First-principles data

Compound	Symmetry	Theory	Real permittivity ε′ at 633 nm	Imaginary part of the relative permittivity at 633 nm
1T-NbS2	P-3m1	r2SCAN+rVV10	-0.73	6.5
CuZr₄Se₈	#216	r2SCAN	8.0	14
Y₂PdAl₃	#194	r2SCAN	-1.3	19
NaLi₂In₆	#71	r2SCAN	4.9	33
CaAg₂In₃	#71	r2SCAN	-20	20
URh₆Si₄	#187	r2SCAN	3.9	26
TaFeCoPt	#47	r2SCAN	17	38
La₃Ru₂Zn	#123	r2SCAN	0.57	24
Mg₂Pd₄BiSb	#166	r2SCAN	3.9	18
Ti₃VAl₂C₂	#156	r2SCAN	5.2	15
CaHf₂Pt₂	#139	r2SCAN	-1.8	11
Sr₂CaPt₉	#166	r2SCAN	-9.3	21
VRuAg₂	#129	r2SCAN	-6.1	24
Sc3Pt4Al	P4/mmm	r2SCAN	-6.2	9.0
Sc2Pt3Al	R-3m	r2SCAN	2.8	15
MoPd6Sn	P4/mmm	r2SCAN	-1.5	38